First-principles data

* TaScO₄ in C2/c, no. 15: GGA-PBEsol (remark: doubtful: it includes the strain energy of another functional's geometry) ΔE (vs. P4̄m2 phase) -78.61 meV per atom
* M'-TaYO₄: GGA-PBE (remark: doubtful: it includes the strain energy of another functional's geometry) ΔE (vs. P4̄m2 phase) -234.9 meV per atom
* TaAlO₄ in I4₁/a, no. 88: revTPSS (remark: doubtful: it includes the strain energy of another functional's geometry) ΔE (vs. P4̄m2 phase) -160.7 meV per atom
* ZnCdTe₂ in R3m, no. 160: GGA-PBE ΔE (vs. P4̄m2 phase) 7.00 meV per atom